Calculations on the TS of the silylation TiF4(g) + Si2Cl6(g) → Ti(SiCl3)F3(g) + SiCl3F(g) (singlet pathway) with ωB97X-D3(BJ) yield a r_Ti–F (breaking bond) of 2.05 Å, a Mayer bond order (MBO) of the Ti–F bond being broken of 0.33, a Si···Si distance (breaking bond) of 2.60 Å, a Mayer bond index of the cleaving Si–Si bond of 0.56, a length of the forming Ti–Si bond of 2.81 Å and a Mayer bond order of the forming Ti-Si bond of 0.28.
With ωB97X-D3(BJ), we obtain for the gas-phase ligand exchange via proton transfer TiF4 + (CH3)2NNH2 → Ti(CH3N(CH3)NH)F3 + HF a d(Ti-F) for the reacting bond of reactant 1 of 1.74 Å, a MBO of the reacting Ti–F bond in reactant 1 of 0.98, a Hirshfeld charge q_Ti in reactant 1 of 0.84 e, a reacting H-N bond distance in reactant 2 of 1.01 Å and a BO_Mayer(H–N) of the reacting bond in reactant 2 of 0.99.
Calculations on the transition state of the gas-phase ligand exchange TiF4 + SiH3N(CH3)2 → Ti(N(CH3)2)F3 + SiH3F (singlet pathway) with ωB97X-D3(BJ) yield a r_Ti–F (breaking bond) of 2.09 Å, a Mayer bond order (MBO) of the Ti–F bond being broken of 0.34, a r_Si–N (breaking bond) of 2.03 Å, a Mayer bond order (MBO) of the Si–N bond being broken of 0.56, a length of the forming Ti–N bond of 2.00 Å and a Mayer bond order of the forming Ti-N bond of 0.74.
Calculations on the TiF4 + Si2H6 → TiHF3 + SiH3SiH2F ligand-exchange transition state in the gas phase (singlet pathway) with ωB97X-D3(BJ) yield a r_Ti–F (breaking bond) of 1.99 Å, a Mayer bond order (MBO) of the Ti–F bond being broken of 0.41, a r_Si–H (breaking bond) of 1.70 Å, a Mayer bond order (MBO) of the Si–H bond being broken of 0.44, a length of the forming Ti–H bond of 1.78 Å and a Mayer bond order of the forming Ti-H bond of 0.52.
Calculations on gaseous TiF (name: titanium monofluoride) with ωB97X-D3(BJ) yield a Ti–F separation of 1.815 Å.
With PBE0-D3(BJ), we obtain for gaseous TiF(NMe2)3 a Ti-F bond length (central atom to ligand) of 1.807 Å, a Ti-N bond length (central atom to ligand) of 1.881 Å, an intrinsic atomic orbital charge on the central Ti of 1.41 e and a net atomic charge of the central titanium atom by Bader partitioning of 2.17 e.
With ωB97X-D3(BJ), we obtain for the product complex for the gas-phase ligand-exchange reaction TiF4 + AlH(CH3)2 → TiHF3 + Al(CH3)2F (S = 0) a Ti–F distance (bond broken in the reaction) of 2.01 Å, a Ti–F Mayer BO (bond cleaved in the reaction) of 0.41, an Al–H distance (bond broken in the reaction) of 3.79 Å, an Al–H Mayer BO (bond cleaved in the reaction) of 0.00, a separation of the titanium and hydrogen atoms between which the reaction forms a bond of 1.65 Å and a MBO(Ti–H) for the bond formed during the reaction of 0.98.
Calculations on gaseous TiF2Cl2 (name: dichlorodifluorotitanium) with ωB97X-D3(BJ) yield a centre-to-ligand Ti–F distance of 1.735 Å, a centre-to-ligand Ti–Cl distance of 2.168 Å, a θ_Cl-Ti-Cl of 110 degrees, a min ∠Cl-Ti-F of 109 degrees, a largest angle subtended at Ti by Cl and F of 110 degrees and a θ_F-Ti-F of 109 degrees.
With ωB97X-D3(BJ), we obtain for the pre-reaction complex of the gas-phase ligand exchange TiF4 + SiH3N(CH3)2 → Ti(N(CH3)2)F3 + SiH3F (S = 0) a Ti–F distance (bond broken in the reaction) of 1.78 Å, a Ti–F Mayer BO (bond cleaved in the reaction) of 0.89, a Si–N distance (bond broken in the reaction) of 1.79 Å, a Si–N Mayer BO (bond cleaved in the reaction) of 0.87, a separation of the titanium and nitrogen atoms between which the reaction forms a bond of 2.31 Å and a MBO(Ti–N) for the bond formed during the reaction of 0.37.
With ωB97X-D3(BJ), we obtain for gaseous TiFCl2⁺ (singlet, cation of: dichlorofluorotitanium) a Ti–F separation of 1.696 Å, a centre-to-ligand Ti–Cl distance of 2.094 Å, a θ_Cl-Ti-Cl of 113 degrees and a Cl–Ti–F angle of 113 degrees.
Calculations on interstitial F paired with Ti substituting for Al in tetragonal copper dialuminide (I4/mcm) (structure: θ phase, supercell size: 96 sites) with r²SCAN yield a Ti–F distance in the lowest-energy configuration found of 3.93 Å.
Calculations on gaseous TiF(NMe2)⁺ (doublet, cation of: (dimethylamido)fluorotitanium) with ωB97X-D3(BJ) yield a Ti–F separation of 1.754 Å, a Ti–N separation of 1.808 Å and a F–Ti–N angle of 130 degrees.
With ωB97X-D3(BJ), we obtain for gaseous TiF2(NMe2)⁻ (triplet, anion of: (dimethylamido)difluorotitanium) (remark: a ground state's spin is unsure) a centre-to-ligand Ti–F distance of 1.890 Å, a Ti–N separation of 2.019 Å, a θ_F-Ti-F of 130 degrees and a F–Ti–N angle of 115 degrees.
Calculations on the saddle point of the gas-phase TiF4 + HN(CH3)2 → Ti(N(CH3)2)F3 + HF protolysis step (singlet pathway) with ωB97X-D3(BJ) yield a r_Ti–F (breaking bond) of 2.50 Å, a Mayer bond order (MBO) of the Ti–F bond being broken of 0.25, a r_H–N (breaking bond) of 1.62 Å, a Mayer bond order (MBO) of the H–N bond being broken of 0.14, a length of the forming Ti–N bond of 1.91 Å and a Mayer bond order of the forming Ti-N bond of 0.95.
With ωB97X-D3(BJ), we obtain for gaseous TiF4(NCMe) (name: (acetonitrile)tetrafluorotitanium) a centre-to-ligand Ti–F distance of 1.756 Å, a Ti–N separation of 2.343 Å, a minimum F-Ti-F angle of 99 degrees, a max. bond angle F-Ti-F of 118 degrees, a min ∠F-Ti-N of 81 degrees and a largest angle subtended at Ti by F and N of 180 degrees.
Calculations on the saddle point of the gas-phase TiF4 + (CH3)3CNH2 → Ti((CH3)3CNH)F3 + HF protolysis step (singlet pathway) with ωB97X-D3(BJ) yield a r_Ti–F (breaking bond) of 2.41 Å, a Mayer bond order (MBO) of the Ti–F bond being broken of 0.30, a r_H–N (breaking bond) of 1.55 Å, a Mayer bond order (MBO) of the H–N bond being broken of 0.18, a length of the forming Ti–N bond of 1.94 Å and a Mayer bond order of the forming Ti-N bond of 0.93.